{"formula": "VCo6Ga", "sg": "P4/mmm", "xc": "r²SCAN", "Ga 4p electron count per atom (filled states)": 2.7, "centroid of the occupied Ga 4p PDOS (EF = 0) [eV]": -4.53}
{"formula": "hexagonal Ti4AuZnN2", "sg": "#187", "xc": "r²SCAN", "Ti 3d electron count per atom (filled states)": 2.8, "centroid of the occupied Ti 3d PDOS (EF = 0) [eV]": -2.44, "Au 5d electron count per atom (filled states)": 9.6, "centroid of the occupied Au 5d PDOS (EF = 0) [eV]": -4.91, "Zn 3d electron count per atom (filled states)": 9.9, "centroid of the occupied Zn 3d PDOS (EF = 0) [eV]": -6.94}
{"formula": "orthorhombic La4O3N", "sg": "#65", "xc": "r²SCAN", "N 2p electron count per atom (filled states)": 3.9, "centroid of the occupied N 2p PDOS (EF = 0) [eV]": -3.09}
{"formula": "cubic Na2HgPb", "sg": "#216", "xc": "r²SCAN", "Hg 5d electron count per atom (filled states)": 9.9, "centroid of the occupied Hg 5d PDOS (EF = 0) [eV]": -7.67, "Pb 6s electron count per atom (filled states)": 1.8, "centroid of the occupied Pb 6s PDOS (EF = 0) [eV]": -8.87, "Pb 6p electron count per atom (filled states)": 3.7, "centroid of the occupied Pb 6p PDOS (EF = 0) [eV]": -2.14}
{"formula": "triclinic C14H8Cl5O3PS", "sg": "#2", "xc": "r²SCAN+rVV10", "O 2p electron count per atom (filled states)": 4.5, "band center ε_2p − E_VBM of occupied O states [eV]": -5.29, "S 3p electron count per atom (filled states)": 4.5, "band center ε_3p − E_VBM of occupied S states [eV]": -1.45, "Cl 3p electron count per atom (filled states)": 5.0, "band center ε_3p − E_VBM of occupied Cl states [eV]": -2.97}
{"formula": "orthorhombic CsScUSe5", "sg": "#63", "xc": "r²SCAN+rVV10", "Cs 5p electron count per atom (filled states)": 6.0, "band center ε_5p − E_VBM of occupied Cs states [eV]": -8.45, "Sc 3d electron count per atom (filled states)": 1.6, "U 6d electron count per atom (filled states)": 2.4, "U 5f electron count per atom (filled states)": 2.9, "band center ε_5f − E_VBM of occupied U states [eV]": -0.58}
{"formula": "tetragonal Ba2AgGa4Al3", "sg": "#115", "xc": "r²SCAN", "Ba 5p electron count per atom (filled states)": 5.9, "centroid of the occupied Ba 5p PDOS (EF = 0) [eV]": -13.41, "Ag 4d electron count per atom (filled states)": 9.8, "centroid of the occupied Ag 4d PDOS (EF = 0) [eV]": -4.95, "Ga 4s electron count per atom (filled states)": 1.2, "centroid of the occupied Ga 4s PDOS (EF = 0) [eV]": -6.28}
{"formula": "orthorhombic Pt6Cu5Ge", "sg": "#65", "xc": "r²SCAN", "Ge 4p electron count per atom (filled states)": 2.8, "centroid of the occupied Ge 4p PDOS (EF = 0) [eV]": -5.29}
{"formula": "orthorhombic calcium dibromide", "xc": "r²SCAN+rVV10", "Br 4p electron count per atom (filled states)": 5.8, "band center ε_4p − E_VBM of occupied Br states [eV]": -1.20}
{"formula": "triclinic YbS2Cl2", "sg": "#2", "xc": "r²SCAN+rVV10", "Yb 5d electron count per atom (filled states)": 1.5, "Yb 4f electron count per atom (filled states)": 13.6, "centroid of the occupied Yb 4f PDOS (EF = 0) [eV]": -0.73, "S 3p electron count per atom (filled states)": 4.1, "centroid of the occupied S 3p PDOS (EF = 0) [eV]": -3.92, "Cl 3p electron count per atom (filled states)": 5.4}
{"formula": "rhombohedral Tl4CaBr6", "sg": "#167", "xc": "r²SCAN+rVV10", "Tl 6s electron count per atom (filled states)": 2.0, "band center ε_6s − E_VBM of occupied Tl states [eV]": -3.62, "Tl 6p electron count per atom (filled states)": 0.8, "Br 4p electron count per atom (filled states)": 5.5, "band center ε_4p − E_VBM of occupied Br states [eV]": -1.68}
{"formula": "triclinic C14H14N2O4", "sg": "#2", "xc": "r²SCAN+rVV10", "N 2p electron count per atom (filled states)": 3.6, "band center ε_2p − E_VBM of occupied N states [eV]": -3.80}
{"formula": "orthorhombic SnTaV2O8", "sg": "#65", "xc": "r²SCAN+U", "V 3d electron count per atom (filled states)": 3.0, "centroid of the occupied V 3d PDOS (EF = 0) [eV]": -3.15, "O 2p electron count per atom (filled states)": 5.0, "centroid of the occupied O 2p PDOS (EF = 0) [eV]": -4.45}
{"formula": "rhombohedral Ca3Ni8Cu", "sg": "#166", "xc": "r²SCAN", "Ni 3d electron count per atom (filled states)": 8.9, "centroid of the occupied Ni 3d PDOS (EF = 0) [eV]": -1.81, "Cu 3d electron count per atom (filled states)": 9.8, "centroid of the occupied Cu 3d PDOS (EF = 0) [eV]": -3.22}
{"formula": "Ca2Pt3CuSi4", "sg": "P-4m2", "xc": "r²SCAN", "Pt 5d electron count per atom (filled states)": 9.0, "centroid of the occupied Pt 5d PDOS (EF = 0) [eV]": -4.47, "Cu 3d electron count per atom (filled states)": 9.7, "centroid of the occupied Cu 3d PDOS (EF = 0) [eV]": -3.53, "Si 3p electron count per atom (filled states)": 3.1, "centroid of the occupied Si 3p PDOS (EF = 0) [eV]": -3.83}
{"formula": "trigonal Mg3AgZn8", "sg": "#156", "xc": "r²SCAN", "Ag 4d electron count per atom (filled states)": 9.9, "centroid of the occupied Ag 4d PDOS (EF = 0) [eV]": -5.21, "Zn 3d electron count per atom (filled states)": 10, "centroid of the occupied Zn 3d PDOS (EF = 0) [eV]": -7.97}